formula, space group, case, theory, result
stannite Cu2BeSnS4, -, Sb_Sn, r2SCAN with HSE06 band edges, transition level ε(+/0) measured from the VBM 0.44 eV; transition level ε(+/0) measured down from the CBM 0.71 eV; transition level ε(0/−) measured from the VBM 0.87 eV; transition level ε(0/−) measured down from the CBM 0.29 eV
chalcopyrite AgGaS2, I-42d, S vacancy, DD-RSH-CAM, transition level ε(2+/0) measured from the VBM 1.17 eV; transition level ε(2+/0) measured down from the CBM 1.66 eV; transition level ε(0/−) measured from the VBM 2.35 eV; transition level ε(0/−) measured down from the CBM 0.48 eV; transition level ε(−/2−) measured from the VBM 2.80 eV; transition level ε(−/2−) measured down from the CBM 0.03 eV